unsupported (110) nanosheet comprising 6 cationic layers of t-Hf₀.₅Zr₀.₅O₂ (P42/nmc), hkl relative to a 3.6 Å × 3.6 Å × 5.2 Å cell, alternating Hf and Zr cation planes, each surface covered with 4 H₂O per 26 Å² cell / one-shot HSE06 on r2SCAN+rVV10 orbitals and geometries (remark: not checked against measurements) / energy with respect to the bulk monoclinic (P21/c) phase and isolated H₂O at 0 K -86.5 meV per cation / bulk energy difference ΔE, parent phase minus monoclinic (P21/c) phase 125.9 meV per cation
free-standing (100) slab of polar orthorhombic (Pca21) HfO₂ with 6 cation layers, c as the polar axis, uptake of 1 H₂O per surface in a 25 Å² cell / r2SCAN on r2SCAN+rVV10 geometries (remark: not checked against measurements) / energy with respect to the bulk monoclinic (P21/c) phase and isolated H₂O at 0 K 177.3 meV per cation / bulk energy difference ΔE, parent phase minus monoclinic (P21/c) phase 61.7 meV per cation